Relaxed structures from a DFT study of the reaction Y-O + HBr → Y-Br + H-O of one molecule with one Y-O bond in amorphous Y2O3

They can include metastable forms, forms that only their symmetry keeps from distorting, and reference structures, such as a clean host or a free molecule. Many lattices were held, and may come from another functional. Learned potentials proposed many of the starting structures, and made any amorphous part.

A cell of the film after the reaction (1 Br, 1 H, 63 O and 42 Y atoms), relaxed in r2SCAN+rVV10:
107
Lattice="11.4473 -0.6291 -0.2426 -0.6372 11.466 -0.0217 -0.2428 -0.0227 11.6724" pbc="T T T"
O 3.887 1.467 0.023
O 9.985 6.327 0.048
O 9.21 3.41 0.099
Y 2.301 6.332 0.071
O 7.023 1.266 0.215
O 0.824 2.173 0.282
O 7.53 8.759 0.476
O 4.944 10.165 0.54
Y 0.175 0.111 0.666
O 2.586 4.041 0.682
Y 4.745 4.425 0.657
O 9.471 -0.127 0.775
Y 8.25 5.234 0.803
Br 1.86 9.546 0.845
O 10.243 8.949 1.099
Y 0.373 4.229 1.309
H 4.528 9.732 1.355
Y 5.731 7.647 1.538
Y 8.766 1.811 1.556
O 3.871 6.326 1.56
Y 5.434 0.73 1.681
Y 2.658 2.044 1.844
O 6.382 5.477 1.943
O 1.049 6.292 1.903
O 4.833 2.854 2.247
Y 10.949 7.19 2.193
Y 8.575 9.684 2.326
O 10.458 2.731 2.544
O 1.086 0.537 2.564
O 9.232 5.856 2.81
O 4.295 8.801 2.766
O 3.735 0.443 3.123
O 7.817 2.907 3.235
O 1.595 3.292 3.217
O 7.021 8.407 3.265
Y 2.891 7.153 3.379
O 6.486 0.081 3.586
O 9.522 0.052 3.749
Y 5.918 4.123 3.681
O 9.757 8.566 3.761
Y 1.489 10.52 3.851
Y 0.081 1.841 4.016
O 1.067 8.353 3.989
Y 9.797 4.165 4.061
O 3.995 5.379 4.347
Y 5.536 9.376 4.503
Y 8.212 7.105 4.634
Y 7.988 1.174 4.873
Y 4.699 0.896 5.034
O 0.372 5.496 4.989
Y 2.211 4.203 5.112
O 6.744 5.464 5.126
O 0.735 0.128 5.161
O 3.884 8.117 5.329
Y 9.765 10.046 5.546
O 6.228 2.563 5.691
O 9.235 2.742 5.701
O 2.505 11.015 5.813
O 3.372 2.38 5.892
O 9.302 5.452 5.875
O 0.662 2.75 5.99
O 6.705 8.04 6.135
Y 4.964 6.393 6.181
Y -0.152 7.218 6.241
O 9.573 8.033 6.302
O 5.166 10.818 6.261
O 8.921 -0.098 6.693
Y 7.686 4.139 6.667
Y 1.728 1.062 7.006
O 3.22 5.042 6.97
Y 3.305 9.399 7.017
Y 10.813 3.141 7.189
O 1.46 8.202 7.345
Y 4.477 3.249 7.552
O 5.931 4.941 7.738
O -0.393 10.949 7.677
Y 8.124 7.875 7.894
Y 7.086 -0.138 7.979
O 0.161 5.709 8.017
O 4.259 7.597 8.312
O 8.925 3.749 8.549
Y 2.272 6.319 8.462
O 5.926 1.826 8.669
O 3.003 2.076 8.721
Y 10.253 -0.103 8.755
O 0.175 2.267 8.778
O 10.19 7.422 8.985
O 2.524 10.441 8.966
Y 0.498 9.393 9.077
O 7.913 9.613 9.158
O 5.194 10.512 9.542
O 8.395 0.754 9.601
Y 10.131 5.343 9.642
Y 5.615 6.008 9.64
O 7.735 6.604 9.665
Y 4.305 0.723 9.82
O 3.381 4.995 10.046
Y 7.551 2.695 10.077
O 1.875 7.77 10.099
O 10.561 9.979 10.154
Y 1.719 3.137 10.313
Y 3.8 8.921 10.265
O 0.422 4.976 10.798
Y 9.084 8.235 10.851
O 6.318 4.369 11.004
O 4.844 7.322 11.145
Y 6.837 10.662 11.066

A cell of the film after the gas was taken out (63 O and 42 Y atoms), relaxed in r2SCAN+rVV10:
105
Lattice="11.4473 -0.6291 -0.2426 -0.6372 11.466 -0.0217 -0.2428 -0.0227 11.6724" pbc="T T T"
O 9.987 6.34 0.022
Y 2.011 6.378 0.174
O 5.128 9.859 0.243
O 3.709 0.715 0.322
O 6.876 1.078 0.26
O 0.848 2.267 0.303
O 9.055 3.386 0.268
Y 4.715 4.831 0.437
O 7.659 8.698 0.445
O 2.597 4.181 0.549
Y 0.193 0.231 0.692
O 9.469 -0.094 0.8
Y 8.21 5.344 0.801
O 10.426 8.992 1.098
Y 0.256 4.146 1.366
Y 5.624 7.969 1.422
O 3.702 6.713 1.495
Y 5.295 -0.048 1.748
Y 8.501 1.761 1.657
Y 2.882 2.186 1.78
O 4.863 3.161 1.856
O 6.308 5.724 1.852
O 0.91 6.248 1.996
Y 10.889 7.201 2.268
Y 8.602 9.654 2.292
O 1.289 0.526 2.507
O 10.36 2.592 2.591
O 9.171 5.799 2.819
O 4.156 9.246 2.831
O 1.595 3.322 3.169
O 6.979 8.395 3.218
O 3.886 0.729 3.292
O 7.713 2.925 3.397
Y 5.864 4.281 3.395
Y 2.889 7.286 3.42
O 6.666 0.003 3.575
O 9.706 8.475 3.735
O 1.16 8.567 3.673
O 9.68 -0.088 3.78
Y 1.712 10.642 3.865
Y 0.182 1.795 3.963
Y 9.801 4.131 4.074
O 3.969 5.397 4.251
Y 8.165 7.031 4.618
Y 5.591 9.38 4.554
Y 8.151 1.056 4.885
O 0.849 0.108 5.142
Y 2.227 4.223 5.107
O 6.706 5.32 5.091
O 0.367 5.558 5.052
Y 4.825 0.974 5.228
O 3.905 8.108 5.313
Y 9.868 9.999 5.485
O 9.331 2.676 5.679
O 9.27 5.369 5.916
O 2.592 11.096 5.92
O 0.733 2.738 5.974
O 3.518 2.488 6.091
Y 4.96 6.316 6.119
O 6.703 7.925 6.12
O 6.608 1.98 6.232
O 9.563 7.996 6.243
O 5.181 10.7 6.283
Y -0.244 7.124 6.483
O 8.935 -0.265 6.705
Y 7.637 3.995 6.654
O 3.137 5.156 6.924
Y 1.771 1.058 7.035
Y 3.419 9.418 7.049
Y 10.814 3.118 7.167
O 1.505 8.187 7.359
O 5.878 4.852 7.664
O -0.354 10.942 7.665
Y 8.157 8.04 7.841
Y 6.97 0.288 7.858
Y 4.229 3.404 7.986
O 0.191 5.645 8.124
O 4.334 7.553 8.293
Y 2.317 6.369 8.493
O 8.862 3.712 8.558
Y 10.22 -0.162 8.735
O 0.084 2.263 8.768
O 2.867 1.921 8.944
O 10.307 7.435 8.889
O 5.75 1.97 8.965
O 2.619 10.358 9.005
Y 0.592 9.445 9.067
O 8.127 9.593 9.318
O 5.264 10.53 9.312
O 8.368 0.79 9.53
Y 5.838 6.041 9.482
O 7.886 6.629 9.497
Y 10.022 5.373 9.582
O 3.402 4.772 9.747
Y 4.292 0.613 10.022
Y 7.507 2.685 10.195
Y 3.973 8.828 10.182
Y 1.531 3.218 10.261
O 1.923 7.863 10.262
O -0.703 10.66 10.441
Y 9.236 8.292 10.842
O 6.377 4.484 10.943
O 0.25 4.994 10.861
Y 6.85 10.631 10.96
O 4.914 7.07 11.086

A cell of the film with the gas or its products, at a minimum along the reaction's path (1 Br, 1 H, 63 O and 42 Y atoms), relaxed in r2SCAN+rVV10:
107
Lattice="11.4605 0.2655 0.0945 0.2655 11.884 0.126 0.0944 0.126 11.3829" pbc="T T T"
O 7.548 3.209 0.336
O 2.396 4.507 0.339
Y 3.53 6.529 0.445
O 1.579 7.38 0.368
O 10.228 8.486 0.428
O 7.289 9.153 0.395
O 10.665 5.246 0.753
Y 2.779 0.558 1.015
O 10.173 2.504 0.966
O 7.766 5.936 0.979
Y 6.405 1.475 1.236
O 4.992 4.91 1.272
Y 11.528 10.275 1.344
Y 8.543 7.933 1.85
Y 5.405 9.413 1.802
Y 8.929 4.047 1.937
Y 0.389 6.44 1.919
O 1.407 2.453 2.04
O 4.335 1.777 2.085
O 1.332 11.512 2.124
Y 3.314 3.737 2.302
O 4.081 7.367 2.525
O 6.523 11.471 2.538
O 3.932 10.813 2.622
Y 10.988 1.439 2.707
O 8.009 1.846 2.859
Y 6.011 5.883 2.926
O 0.866 8.612 2.932
O 6.647 7.95 3.085
O 1.714 5.32 3.274
O 10.107 7.002 3.364
O 8.763 9.368 3.448
O 10.312 3.723 3.647
O 10.436 11.405 3.561
O 7.779 4.851 3.823
Y 4.768 0.489 3.931
Y 2.267 10.204 3.861
Y 8.263 11.473 3.858
O 4.43 4.938 4.069
Y 0.911 3.44 4.326
Y 3.103 6.722 4.383
Y 10.686 9.069 4.493
O 0.371 1.314 4.703
O 2.845 2.569 4.845
Y 7.768 2.791 4.87
O 5.718 2.198 4.984
Y 9.706 5.505 4.988
Y 7.309 8.53 5.121
O 3.535 11.466 5.344
O 0.668 10.293 5.426
O 6.497 10.647 5.353
O 2.963 8.697 5.468
O 8.423 0.829 5.598
Y 4.393 3.688 5.964
Y 10.758 12.12 5.997
O 5.521 7.922 6.106
O 9.183 9.993 6.1
O 11.541 4.727 6.209
O 11.462 7.878 6.327
Y 2.171 1.051 6.375
O 8.96 3.941 6.422
O 8.541 6.953 6.357
O 2.946 5.647 6.469
Y 4.726 10.002 6.641
O 5.698 5.067 7.146
Y 1.523 9.227 7.064
O 0.179 1.028 7.335
Y 7.796 11.467 7.409
Y 0.986 5.951 7.467
Y 7.736 5.24 7.65
O 3.449 2.391 7.747
Y 4.406 6.757 7.706
Y 9.672 8.512 7.663
Y 10.82 3.365 7.979
O 5.711 11.447 8.032
Br 6.902 2.363 8.131
O 2.733 10.97 8.112
O 2.127 7.661 8.585
O 4.799 8.776 8.578
O 11.259 9.861 8.57
O 8.021 9.544 8.818
O 9.46 12.084 8.872
O 1.041 4.298 8.97
O 10.647 7.007 9.023
Y 4.377 0.903 9.183
O 9.196 4.237 9.305
Y 11.708 11.974 9.49
Y 3.128 3.852 9.64
O 7.403 6.45 9.552
O 11.103 2.232 9.847
O 4.472 5.735 9.84
Y 6.479 8.409 9.927
H 5.973 2.594 10.025
Y 3.39 9.755 9.998
Y 0.483 8.138 10.087
Y 9.05 2.011 10.538
O 5.152 2.767 10.534
Y 9.451 5.995 10.507
O 2.464 1.946 10.582
Y 8.729 10.72 10.65
O 1.349 10.163 10.755
O 7.331 0.582 10.943
Y 6.335 4.881 10.936
O 4.309 11.426 10.986
O 4.723 8.524 11.327
Y 0.633 3.263 11.36
O 10.437 11.761 11.472

A cell of the film after the reaction (1 Br, 1 H, 63 O and 42 Y atoms), relaxed in r2SCAN+rVV10:
107
Lattice="11.4605 0.2655 0.0945 0.2655 11.884 0.126 0.0944 0.126 11.3829" pbc="T T T"
O 2.305 4.638 0.348
O 10.166 8.53 0.323
O 7.533 3.19 0.421
Y 3.514 6.625 0.405
O 7.269 9.163 0.447
O 1.519 7.513 0.459
O 10.66 5.262 0.767
Y 2.704 0.577 0.983
O 10.154 2.498 0.966
O 7.777 5.946 0.985
Y 0.296 9.833 1.118
O 4.957 4.973 1.194
Y 6.528 1.41 1.343
Y 5.381 9.435 1.833
O 4.337 1.876 1.908
Y 8.956 4.074 1.941
Y 8.555 7.952 1.865
O 1.394 2.457 2.033
Y 0.431 6.385 1.972
O 1.262 11.482 2.111
Y 3.28 3.834 2.259
O 4.084 7.407 2.482
O 3.866 10.878 2.566
Y 10.886 1.346 2.692
O 6.439 11.505 2.723
O 8.122 1.779 2.93
Y 6.05 5.861 2.851
O 0.872 8.616 2.967
O 6.639 7.926 3.061
O 1.761 5.311 3.33
O 10.12 6.994 3.356
O 8.712 9.338 3.529
O 10.334 3.738 3.653
O 7.795 4.845 3.826
O 10.355 11.424 3.758
Y 4.581 0.712 3.872
Y 2.232 10.251 3.871
O 4.47 4.927 4.018
Y 8.184 11.419 4.038
Y 0.934 3.349 4.289
Y 3.225 6.774 4.406
Y 10.673 9.103 4.503
O 0.391 1.261 4.676
O 2.939 2.455 4.752
Y 7.808 2.781 4.891
O 5.751 2.215 4.966
Y 9.744 5.494 4.994
Y 7.268 8.401 5.131
O 3.569 11.476 5.322
O 2.942 8.74 5.442
O 0.676 10.3 5.455
O 6.599 10.482 5.553
O 8.37 0.834 5.734
Y 4.397 3.704 5.925
O 5.369 7.785 5.92
Y 10.73 12.105 6.008
O 11.567 4.667 6.178
O 9.256 10.026 6.173
O 11.44 7.85 6.308
Y 2.177 1.002 6.413
O 8.983 3.93 6.445
O 2.966 5.608 6.446
O 8.526 6.927 6.382
Y 4.725 9.984 6.587
Y 1.515 9.203 7.05
O 5.709 5.028 7.148
O 0.178 1.043 7.337
Y 0.981 5.927 7.39
Y 7.781 11.423 7.506
O 3.446 2.428 7.733
Y 7.745 5.213 7.67
Y 4.413 6.73 7.7
Y 9.674 8.5 7.674
Y 10.811 3.36 7.99
O 2.696 10.947 7.991
O 5.653 11.448 8.093
Br 6.911 2.399 8.315
O 2.158 7.59 8.536
O 4.888 8.747 8.508
O 11.271 9.826 8.598
O 0.993 4.321 8.945
O 8.048 9.514 8.878
O 10.67 6.981 9.007
O 9.469 12.058 8.961
Y 4.52 1.08 9.198
O 9.194 4.245 9.347
Y 11.717 11.967 9.488
Y 3.053 3.938 9.601
O 7.394 6.434 9.554
O 4.45 5.765 9.824
O 11.094 2.223 9.858
Y 3.535 9.925 9.871
Y 0.554 8.082 10.02
Y 6.5 8.393 9.966
Y 9.033 1.999 10.543
Y 9.448 6.028 10.519
O 2.44 2.052 10.604
O 5.025 2.888 10.607
O 1.505 10.155 10.637
Y 8.861 10.626 10.726
Y 6.326 4.797 10.879
O 4.333 11.587 10.948
O 7.466 0.494 11.114
O 4.698 8.627 11.296
H 4.537 2.701 11.434
Y 0.598 3.271 11.374
O 10.593 11.675 11.504

A cell of the film after the gas was taken out (63 O and 42 Y atoms), relaxed in r2SCAN+rVV10:
105
Lattice="11.4605 0.2655 0.0945 0.2655 11.884 0.126 0.0944 0.126 11.3829" pbc="T T T"
O 7.575 3.225 0.434
O 2.34 4.623 0.377
Y 3.537 6.601 0.431
O 1.582 7.458 0.388
O 7.274 9.176 0.391
O 10.268 8.395 0.462
O 10.666 5.244 0.754
O 10.18 2.529 0.956
O 7.801 5.954 0.979
Y 2.777 0.62 1.059
Y 6.354 1.543 1.225
O 4.988 4.942 1.238
Y 11.487 10.257 1.346
Y 8.55 7.923 1.831
Y 5.397 9.436 1.837
Y 0.413 6.431 1.903
Y 8.963 4.094 1.954
O 1.415 2.481 2.096
O 1.319 11.51 2.068
O 4.347 1.834 2.155
Y 3.288 3.819 2.248
O 4.08 7.353 2.538
O 6.532 11.485 2.458
Y 10.973 1.43 2.67
O 3.931 10.846 2.671
O 7.999 1.792 2.833
Y 6.011 5.871 2.894
O 0.855 8.624 2.936
O 6.638 7.94 3.078
O 1.702 5.302 3.325
O 10.108 6.94 3.368
O 8.763 9.337 3.439
O 10.438 11.367 3.49
O 10.279 3.663 3.702
O 7.767 4.836 3.833
Y 8.272 11.448 3.792
Y 2.227 10.266 3.889
Y 4.794 0.476 3.973
O 4.442 4.919 4.077
Y 0.936 3.355 4.369
Y 3.108 6.715 4.396
Y 10.673 9.001 4.495
O 0.365 1.242 4.613
Y 7.799 2.76 4.82
Y 9.716 5.461 5.004
O 5.762 2.174 5.101
O 2.798 2.538 5.109
Y 7.3 8.496 5.111
O 6.476 10.624 5.288
O 0.609 10.216 5.428
O 3.55 11.493 5.385
O 2.975 8.714 5.462
O 8.454 0.787 5.563
Y 10.825 12.136 5.943
Y 4.406 3.688 6.002
O 9.123 9.877 6.092
O 11.491 4.665 6.235
O 5.539 7.891 6.176
O 8.523 6.899 6.347
O 11.425 7.799 6.335
O 8.874 3.844 6.478
O 2.966 5.638 6.488
Y 2.35 1.004 6.671
Y 4.72 10.003 6.66
Y 1.493 9.153 7.054
O 0.219 1.018 7.339
Y 7.846 11.381 7.3
O 5.669 4.919 7.376
Y 0.984 5.876 7.489
Y 7.716 5.251 7.652
Y 9.64 8.437 7.686
Y 4.376 6.763 7.767
O 3.679 2.334 7.913
Y 10.779 3.311 7.99
O 2.692 10.838 8.03
O 5.813 11.584 7.96
O 2.102 7.595 8.57
O 4.782 8.832 8.607
O 11.193 9.841 8.559
O 9.065 0.317 8.701
O 7.986 9.53 8.825
O 1.023 4.218 8.966
O 10.644 6.948 9.043
O 9.032 4.132 9.323
Y 4.967 1.05 9.428
O 7.44 6.47 9.527
Y 11.587 11.939 9.477
Y 3.241 3.807 9.68
O 11.059 2.2 9.86
O 4.489 5.875 9.876
Y 6.437 8.367 9.958
Y 3.397 9.918 9.996
Y 0.486 8.127 10.089
O 5.219 2.985 10.414
Y 9.425 5.959 10.522
Y 9.023 2.066 10.583
Y 8.537 10.811 10.6
O 7.059 0.714 10.705
O 2.441 2.06 10.733
O 1.301 10.207 10.717
Y 6.305 4.803 10.862
O 4.357 11.559 10.997
Y 0.654 3.293 11.342
O 4.689 8.639 11.35
O 10.281 11.726 11.459

A cell of the film with the gas or its products, at a minimum along the reaction's path (1 Br, 1 H, 63 O and 42 Y atoms), relaxed in r2SCAN+rVV10:
107
Lattice="11.4473 -0.6291 -0.2426 -0.6372 11.466 -0.0217 -0.2428 -0.0227 11.6724" pbc="T T T"
O 9.564 6.16 -0.146
O 8.942 3.245 -0.035
Y 2.085 6.478 -0.001
O 9.564 -0.004 0.131
O 3.284 0.306 0.149
Br 5.972 1.76 0.256
O 2.654 3.739 0.351
O 4.833 9.58 0.358
Y 4.659 4.575 0.674
O 7.854 8.67 0.769
Y 1.127 10.284 0.818
Y 0.357 4.032 1.066
Y 8.257 5.006 1.111
O 3.916 6.66 1.175
Y 5.921 7.721 1.167
O 10.595 8.711 1.365
Y 8.674 1.632 1.487
O 7.499 -0.339 1.607
Y 2.829 1.887 1.743
O 0.917 6.079 1.718
O 6.317 5.607 1.974
Y 4.746 10.853 2.072
Y 8.844 10.048 2.165
O 10.353 2.876 2.312
O 1.011 0.347 2.404
O 4.51 3.156 2.36
O 1.783 8.89 2.566
Y -0.214 7.576 2.825
O 1.573 3.251 2.905
O 9.228 5.947 2.966
O 5.165 8.771 2.966
O 7.767 3.112 3.063
O 3.583 0.233 3.176
Y 3.353 7.482 3.244
O 9.433 0.514 3.394
Y 0.053 1.913 3.727
Y 5.822 4.155 3.707
O 6.188 0.063 4.031
Y 9.812 4.082 4.092
O 8.068 9.167 4.053
Y 1.109 10.504 4.069
O 3.923 5.567 4.241
O 0.511 6.162 4.578
O -0.401 8.974 4.62
Y 7.793 1.356 4.685
Y 8.192 7.066 4.721
Y 2.025 4.427 4.795
Y 5.986 9.588 4.99
Y 4.415 0.861 5.074
O 6.647 5.594 5.139
O 0.379 0.443 5.279
O 3.882 8.313 5.256
O 0.045 3.467 5.364
O 5.837 2.64 5.543
Y 9.535 10.082 5.697
O 2.881 2.395 5.785
O 8.8 2.868 5.802
O 9.337 5.447 5.817
O 2.158 11.006 5.929
Y 4.813 6.474 6.149
O 8.273 -0.314 6.231
Y -0.288 7.348 6.278
O 6.586 7.976 6.387
O 9.375 8.058 6.41
O 4.832 10.879 6.546
Y 7.585 4.462 6.826
O 2.951 5.054 6.824
Y 3.204 9.441 7
Y 1.503 1.035 7.108
Y 10.576 3.139 7.097
Y 4.303 3.178 7.303
O 1.359 8.178 7.467
O 5.554 4.874 7.62
O 0.044 5.662 7.932
O -0.661 11.062 7.948
Y 6.959 0.133 7.995
Y 8.071 8.029 8.098
O 4.048 7.569 8.206
Y 2.147 6.275 8.343
O 0.146 2.298 8.51
O 8.903 3.603 8.506
O 5.815 1.947 8.592
O 2.933 2.098 8.727
O 7.725 5.998 8.675
O 2.457 10.443 8.904
O 10.126 7.47 9.121
Y 0.401 9.462 9.054
Y 9.918 5.357 9.538
Y 5.553 6.044 9.464
O 5.129 10.627 9.514
O 8.174 9.634 9.571
O 8.271 0.92 9.73
Y 10.598 0.122 9.819
Y 4.085 0.653 9.878
Y 7.367 3.024 9.927
Y 1.529 3.304 10.025
O 3.323 5.491 10.097
Y 3.842 8.893 10.14
O 5.796 7.856 10.539
O 0.37 5.126 10.641
H 8.62 0.703 10.681
O 1.691 8.414 10.765
O -0.447 10.464 10.81
O 6.236 4.649 11.008
Y 9.364 8.288 11.129
Y 6.682 10.25 11.126
O 0.288 2.188 11.343

A cell of the film after the reaction (1 Br, 1 H, 63 O and 42 Y atoms), relaxed in r2SCAN+rVV10:
107
Lattice="11.4473 -0.6291 -0.2426 -0.6372 11.466 -0.0217 -0.2428 -0.0227 11.6724" pbc="T T T"
O 9.588 6.158 -0.174
O 8.848 3.227 -0.092
Y 2.091 6.553 0.031
O 3.268 0.317 0.149
O 9.535 -0.182 0.172
Br 6.019 1.717 0.234
O 2.654 3.653 0.29
O 4.774 9.533 0.403
Y 4.625 4.582 0.65
O 7.819 8.579 0.839
Y 1.124 10.282 0.785
Y 8.242 5.017 1.031
Y 0.403 4.049 1.069
O 3.85 6.597 1.313
Y 5.834 7.689 1.275
Y 8.706 1.551 1.386
O 10.591 8.699 1.355
O 7.461 -0.379 1.664
O 0.873 6.089 1.7
Y 2.846 1.874 1.752
O 6.323 5.562 1.961
Y 4.697 10.795 2.123
O 10.336 2.845 2.229
Y 8.834 10.001 2.196
O 4.522 3.141 2.313
O 0.999 0.385 2.388
O 1.77 8.934 2.547
Y -0.199 7.605 2.802
O 1.597 3.282 2.891
O 9.274 5.896 2.946
O 7.74 3.001 3.047
O 5.081 8.747 3.026
O 3.561 0.246 3.202
O 9.451 0.496 3.385
Y 3.177 7.395 3.391
Y 0.057 1.949 3.712
Y 5.814 4.109 3.696
Y 9.58 3.957 3.989
Y 1.076 10.535 4.038
O 6.142 -0.005 4.073
O 8.04 9.109 4.063
O 4.014 5.484 4.294
O 1.139 6.552 4.536
O -0.48 9.02 4.579
Y 7.772 1.251 4.667
Y 8.267 7.04 4.73
Y 2.097 4.429 4.807
Y 5.971 9.515 5.011
Y 4.396 0.816 5.114
O 6.739 5.527 5.12
O 0 3.685 5.202
O 0.362 0.502 5.291
O 3.92 8.231 5.325
O 5.792 2.598 5.532
Y 9.556 10.054 5.693
O 2.844 2.373 5.806
O 8.756 2.797 5.804
O 9.475 5.365 5.754
O 2.124 10.945 5.915
O 8.239 -0.425 6.195
Y 4.869 6.417 6.172
Y -0.168 7.333 6.206
O 6.638 7.896 6.398
O 9.443 7.998 6.416
O 4.809 10.825 6.574
Y 7.631 4.46 6.824
O 2.994 5.017 6.888
Y 10.616 3.208 6.971
Y 3.18 9.398 7.003
Y 1.499 0.985 7.152
Y 4.314 3.138 7.311
O 1.356 8.155 7.528
O 5.619 4.803 7.677
O 0.081 5.691 7.892
O -0.683 11.022 7.918
Y 6.976 0.019 8.01
Y 8.118 8.044 8.086
O 4.074 7.56 8.218
O 0.129 2.337 8.402
Y 2.172 6.256 8.393
O 8.96 3.611 8.492
O 5.781 1.875 8.619
O 2.912 2.094 8.741
O 7.77 6.003 8.666
H 8.969 1.982 8.751
O 2.452 10.453 8.893
Y 0.38 9.479 9.067
O 8.55 1.173 9.161
O 10.106 7.505 9.16
Y 9.961 5.378 9.513
Y 5.578 6.105 9.465
O 8.067 9.734 9.508
O 5.137 10.635 9.595
Y 10.432 0.104 9.914
Y 4.086 0.658 9.883
Y 7.269 3.073 9.889
Y 1.441 3.255 9.992
O 3.392 5.646 10.2
Y 3.839 8.899 10.151
O 0.452 5.184 10.589
O 5.804 7.88 10.587
O 1.68 8.492 10.822
O -0.494 10.458 10.814
O 6.216 4.671 10.988
Y 9.328 8.298 11.15
Y 6.649 10.177 11.215
O 0.124 2.25 11.308

A cell of the film after the reaction (1 Br, 1 H, 63 O and 42 Y atoms), relaxed in r2SCAN+rVV10:
107
Lattice="11.4549 0.092 0.0889 0.0923 11.5717 -0.1249 0.0897 -0.1228 11.455" pbc="T T T"
O 0.346 0.551 0.021
O 1.157 9.568 0.057
O 5.249 1.899 0.17
Y 5.254 9.001 0.154
Y 2.988 6.007 0.278
O 7.144 5.48 0.353
Y 11.092 7.988 0.497
O 6.495 10.932 0.6
O 7.739 2.871 0.736
O 9.646 6.349 0.72
O 9.103 0.39 0.825
O 10.518 3.527 0.965
O 7.2 8.254 1.105
O 3.728 10.394 1.151
Br 2.421 1.955 1.308
Y 5.843 3.768 1.395
O 1.247 6.848 1.514
O 4.168 7.57 1.47
Y 8.312 10.082 1.57
H 3.383 4.003 1.675
Y 4.901 0.505 1.968
Y 11.535 11.31 2.08
Y 9.155 2.226 2.19
O 3.646 4.811 2.166
Y 2.493 8.816 2.237
Y 7.895 6.56 2.333
O 10.48 9.425 2.282
Y 11.287 5.17 2.453
O 4.58 2.385 3.208
O 0.754 3.09 3.248
O 6.552 4.968 3.152
O 1.627 10.547 3.258
Y 4.744 6.522 3.446
O 9.842 6.67 3.482
O 10.094 0.703 3.615
O 7.445 1.834 3.612
O 8.001 9.929 3.798
O 5.075 11.065 3.751
O 9.61 3.837 3.857
Y 2.668 3.789 3.964
O 6.511 7.538 4.042
O 0.999 5.563 4.255
O 3.369 8.295 4.254
Y 9.934 8.771 4.429
Y 7.488 3.749 4.733
Y 5.945 9.451 4.838
Y 8.244 0.281 4.929
Y 11.084 2.303 4.875
O 3.775 5.417 4.986
Y 4.767 1.318 5.12
Y 1.993 10.253 5.406
Y 10.477 5.559 5.476
O 0.398 8.703 5.511
Y 2.056 6.919 5.669
O 3.057 2.707 5.763
O 0.568 0.493 5.994
O 9.335 7.404 6.048
O 5.958 2.944 6.066
O 6.484 0.01 6.277
O 9.279 10.267 6.32
O 3.344 0.136 6.468
O 8.989 1.76 6.535
O 11.383 3.624 6.53
O 8.558 4.75 6.452
Y 4.188 4.3 6.964
O 0.268 6.333 7.04
O 5.832 8.984 7.113
Y 7.712 6.646 7.28
O 2.833 9.008 7.333
Y 1.853 1.761 7.403
O 2.98 6.097 7.441
Y 10.422 0.197 7.521
Y 10.627 8.263 7.643
O 5.735 5.804 7.709
Y 6.856 1.882 7.777
Y 7.604 10.195 7.849
Y 9.763 3.515 7.997
Y 4.343 10.812 8.06
Y 4.463 7.524 8.313
O 2.541 3.54 8.414
O 8.543 8.35 8.527
O 11.535 10.144 8.591
O 5.291 3.171 8.682
O 11.313 1.725 8.813
Y 1.289 5.413 8.845
O 6.105 0.148 9.022
O 8.794 0.015 9.19
O 8.368 5.662 9.193
O 2.894 0.782 9.313
Y 1.762 8.736 9.33
O 7.984 2.914 9.409
O 10.876 4.301 9.681
Y 6.318 4.885 9.683
O 11.543 7.467 9.711
O 2.859 6.928 9.88
O 3.853 9.613 9.869
O 6.02 7.476 9.982
Y 3.783 2.771 10.162
Y 10.451 10.917 10.419
Y 8.193 7.429 10.567
Y 0.461 2.601 10.705
Y 7.302 0.97 10.888
O 1.944 4.194 10.919
Y 2.614 11.15 11.027
Y 9.092 4.35 11.091
O 4.731 4.498 11.135
O 9.487 9.147 11.193
